Within transition-state theory on rev-vdW-DF2//r2SCAN+rVV10, the reaction N-AlMe2* + H → N-AlMe* + CH4 (ligand's removal by a hydrogen atom; following N-H* + AlMe3 → N-AlMe2* + CH4; the grafted Al is bonded to one N and one NH2 of the surface) on AlN(10-10) with Al-NH2 and N-H surface groups, one on each top Al and N atom (in-plane supercell area 0.93 nm²) (remark: not checked against measurements) is found to have a lg(k/s⁻¹), adsorbed state → TS, at 300 °C of 6.4 and a lg(k/s⁻¹), adsorbed state → TS, at 400 °C of 7.4.
An O atom (bonded to 3 In and 1 Ga at 2.00 to 2.41 Å) in amorphous 10:1:1 indium-gallium-zinc oxide (pristine structure from quench run 2) was studied in r²SCAN (remark: such values missed their lab check; a learned potential made the glass), where its C_Q(¹⁷O) equals 2.72 MHz and its electric field gradient asymmetry parameter equals 0.79.
Within DFT-LDA, perovskite SrTiO3:Mg,Nb (1 Mg_Ti + 2 Nb_Ti per 8 f.u.) (minimum-energy configuration among those sampled, fully optimized, P1 symmetry, a ≤ b ≤ c in pseudocubic notation) (remark: not checked against measurements; omits the quantum motion that keeps real SrTiO3 non-polar; includes local shifts around the defects) is found to have a mean polar off-centring of titanium along the a axis of 0.002 Å, a site-averaged Ti polar displacement δb of 0.002 Å and an average polar displacement of Ti along c of 0.042 Å.
Within HSE06-D3(BJ)//r2SCAN+rVV10, the reaction Hf(NEtMe)4 → HfC12H32N4(H)* (in which the surface's O-H bond parts, with what it took from the surface in brackets; Hf(NEtMe)4 = tetrakis(ethylmethylamido)hafnium) at a full inhibitor layer of bis(dimethylamino)dimethylsilane (bound by SiMe2(NMe2)2 + H* → SiC4H12N* + C2H7N; 1.7 per nm²) on amorphous HfO2 with 6.7 OH per nm² (1.19 nm² cell) (remark: not checked against measurements; one patch of a glass that a learned potential made) is found to have a transition-state energy relative to the separated reactants of -0.55 eV, a barrier height measured from the adsorbed state of 0.59 eV and an increase in TS energy caused by the inhibitor, relative to the uninhibited surface, each at its best site of 1.21 eV.
the gas-phase dissociative ionization e⁻ + Ru(PhEt)(cod) → Ru(cod) + PhEt⁺ + 2 e⁻ (PhEt: ethylbenzene, cod: 1,5-cyclooctadiene) was studied in PBE0-D3(BJ)//ωB97X-D3(BJ) (remark: not checked against measurements), where its 0 K thermochemical limit for the reaction equals 11.01 eV.
Within ωB97M-V/SMD//B3LYP-D4, the reaction in which H2PO4⁻ helps water split the Si–N bond of the silicon nitride model fragment Si(OH)3-NHSiH3 in an aqueous medium (explicit solvation by 3 further H2O, 1 mol dm⁻³ etchant, by an associative mechanism) (remark: this method missed its lab check) is found to have an electronic energy ΔE of the prereaction complex referenced to the free reactants of -54.2 kJ mol⁻¹, an electronic energy of TS1 (Si–O bond formation) relative to the isolated reactants of -10.6 kJ mol⁻¹, an electronic energy of formation of the first intermediate (adduct) from the isolated reactants of -33.2 kJ mol⁻¹, an electronic energy of the hydrogen-transfer transition state (TS2) referenced to the infinitely separated reactants of -33.0 kJ mol⁻¹, an electronic energy of the adduct intermediate IM2 with respect to the separated reactants of -51.3 kJ mol⁻¹ and a TS3 electronic energy (Si-N bond breaks, vs. free reactants) of -34.6 kJ mol⁻¹.
Within r2SCAN-D4/SMD//B3LYP-D4, the aqueous cleavage of the Si-O bond of SiF3-OSi(OH)3 (a cluster model of SiO2) by water (3 further explicit waters, in pure water, associative path) (remark: this method missed its lab check; in ωB97M-V/SMD it lies below a neighboring minimum, so is no barrier from that side) is found to have a G_rel of the 2nd TS (H transfer, 25 °C, reference: reactants at infinite separation) of -4.0 kJ mol⁻¹.
the gas-phase dissociation ZrCl4(NCMe) → ZrCl3(NCMe) + Cl (NCMe: acetonitrile) was studied in PBE0-D3(BJ)//ωB97X-D3(BJ) (remark: not checked against measurements), where its ΔE_diss(0 K) equals 4.58 eV.
one Hf atom on free-standing graphene with a six-atom hole (one ring) whose 6 rim atoms are replaced by O was studied in r2SCAN+rVV10 (remark: this method missed its lab check; a lower state that displaces an atom of the sheet isn't counted), where its adsorption energy at the most stable site, relative to the isolated atom (positive = bound) equals 5.56 eV, its energy at the most stable site relative to bulk Hf equals 1.13 eV and its energy change from an adatom on the pristine sheet to the most stable site equals -3.92 eV.
an extra Na atom in organosilicate glass (SiCOH) with one methyl group to each Si (mean over cells' lowest sites) was studied in r2SCAN+rVV10 on r2SCAN geometries (remark: not checked against measurements; the glass is a bond-switching model), where its E(1+/0) - E_VBM equals 5.03 eV.
Within r2SCAN+rVV10, the etch step (*Ge)(*GeF)(*Si)SiF → the surface without it + SiF2(g) (SiF2 leaving, with its neighbour's F) on Si0.5Ge0.5(100)-(2×1), with one F on each dimer atom (at a site where one Si atom starts bonded to F at 1.59, Si at 2.36, Ge at 2.39, Ge at 2.47 Å, 1.22 nm² cell) (remark: one random arrangement of the alloy; the saddle covers only part of the step; the saddle may be that of another motion) is found to have a zero-point correction to the activation barrier (from an intermediate) of -0.08 eV.
Within HSE06 ΔSCF, a Hf atom (bonded to 6 O at 2.04 to 2.30 Å and 1 H at 2.07 Å; bonded to the added H; 1.4 Å into the monoclinic HfO2 from the interface) at an O vacancy with added 2 H (charge +2; 0.9 Å into the monoclinic HfO2 from the interface) in a stack of monoclinic HfO2(001) on amorphous SiO2 (remark: atoms' shifts narrowly missed their lab check; one small model of the interface; the frozen core made Hf's shifts 21% too large in test molecules) is found to have a Hf 4f core-level shift (CLS) referenced to the same atom in the defect-free cell of 0.74 eV.
Within HSE, the Σ35 (513)[11-2] symmetric tilt grain boundary in diamond-cubic Si (remark: from thin grains and few k-points, so it can be tenths of an eV off) is found to have a calculated electronic band gap of 1.41 eV, an E_HOMO − E_VBM,bulk of -0.03 eV and an E_LUL − E_CBM,bulk of 0.24 eV.
rock-salt LuBi (at the r2SCAN equilibrium geometry) was studied in r2SCAN + Boltzmann transport with a constant relaxation time (remark: this method missed its lab check on Hall coefficients for a constant mean free path; without dispersion, so weakly bound layers or chains may lie too far apart; the mean Hall coefficient's sign depends on the scattering that is assumed), where its initial slope dρ_H/dB of the ordinary Hall resistivity at 295 K (negative if electron-like) equals 21.6 ×10⁻¹⁰ m³/C.
Within PBE0-D3(BJ)//ωB97X-D3(BJ), the gas-phase dissociation Zr(OiPr) → Zr + OiPr (remark: not checked against measurements; an atom's spin-orbit lowering may be too small) is found to have a ΔE_diss(0 K) of 4.82 eV.
Within CCSD(T)//ωB97X-D3(BJ), gaseous NbO(NH2)2 (name: diamidooxoniobium) (remark: not checked against measurements) is found to have a vertical ionization energy of 7.29 eV, an adiabatic ionization potential of 7.01 eV, an electron affinity at the fixed neutral geometry of 0.63 eV, an adiabatic electron affinity Eea of 0.75 eV and an anion VDE of 0.72 eV.
Within RPBE on rescaled rev-vdW-DF2 geometries, the Rh_Cu defect 1.0 Å beneath the Al-terminated (001) surface of θ-CuAl2 (remark: the same calculation in rev-vdW-DF2 missed its lab check on pure metals) is found to have a substitutional formation energy E_form (Rh supplied by solid rhodium, Cu removed to solid copper) of -1.87 eV and a solute segregation energy (zero at the corresponding site 3.5 Å deep, negative where this site is more stable) of -0.11 eV.
Within HSE, oxygen vacancy (V_O) close to the interface between amorphous Al2O3 and amorphous SiO2 (4.4 Å inside amorphous Al2O3 from interface 1, site with 3 bonds to Al, EF set at EV of amorphous Al2O3, exchange with O2 molecules) (remark: one site in one model; includes a wider rearrangement of the stack; not checked against measurements) is found to have a formation energy (q = +1) of 2.46 eV.
An O atom (bonded to 1 In, 2 Ga and 1 Zn; 3.45 Å from the defect) at interstitial H (charge +1; as a hydroxyl; nearest metals Ga at 2.4 Å, Zn at 2.8 Å, In at 2.8 Å, In at 3.4 Å and In at 3.5 Å) in amorphous 2:3:1 indium-gallium-zinc oxide was studied in r²SCAN (remark: such values missed their lab check; a learned potential made the glass), where its C_Q(¹⁷O) equals -2.22 MHz and its electric field gradient asymmetry parameter equals 0.84.
Within transition-state theory on optB88-vdW//r2SCAN+rVV10, the reaction CoCp2 → Co(C5H5)* + C5H5* (CoCp2 = bis(cyclopentadienyl)cobalt) on clean cobalt (0001) surface (surface cell area 0.84 nm², p = 10 Pa) (remark: r2SCAN+rVV10 missed its lab check on sticking probabilities; crowded by its periodic images; from a constrained structure, not a true saddle; the adsorbed molecule has a nearly broken bond; with estimated vibrations) is found to have a log10 of the site-normalised net rate (s⁻¹) at 150 °C, parallel reactions not considered of 4.2, a log10 of the site-normalised net rate (s⁻¹) at 250 °C, parallel reactions not considered of 4.2, a log10 of the site-normalised net rate (s⁻¹) at 350 °C, parallel reactions not considered of 4.1 and a log10 of the site-normalised net rate (s⁻¹) at 450 °C, parallel reactions not considered of 3.9.
Within rev-vdW-DF2, ZrBr2 in R-3 (remark: has imaginary modes; open d shells are described poorly without a U; only collinear orders in a small cell were searched) is found to have a net magnetisation per formula unit of 0.33 μ_B and a maximum local magnetic moment of 0.30 μ_B.
the gas-phase dissociation ZrH(NHMe)3⁻ → ZrH(NHMe)2 + NHMe⁻ was studied in ωB97M-V//ωB97X-D3(BJ) (remark: not checked against measurements; the ion is at best metastable), where its energy change on dissociation at 0 K equals 3.45 eV.
Within optB88-vdW//rev-vdW-DF2, cleavage of adsorbed NO into coadsorbed N and O on an Ir(111) surface with a preexisting O coverage of 9.7 nm⁻² (slab cell with a surface area of 1.03 nm²) (remark: not checked against measurements; the layer rearranges into a higher form than its reference, and a lower one may exist; the search may have missed a lower arrangement of the layer) is found to have an energy change of the surface reaction, each species adsorbed on its own of 0.99 eV.
Within r2SCAN+rVV10, H2 adsorbed on a full inhibitor layer of 3-hexyne (bound by hexyne → C6H9* + ½ H2; 3.3 per nm²) on clean molybdenum (110) surface (in-plane cell area 1.54 nm²) (remark: the reference surface relaxed to a lower form) is found to have a shortest adsorbate–surface H–Mo distance (H of the adsorbate, Mo of the surface) of 1.87 Å, a (d_ads − d_gas)/d_gas for the molecule's most stretched H-H bond of 16 % and a net molecular charge in the adsorbed state (Bader partitioning) of -0.15 e.